{"formula": "Ir4Cu3Al", "sg": "I4/mmm", "xc": "HSE", "density of states within about 0.2 eV of the Fermi level [states/eV per atom]": 0.702}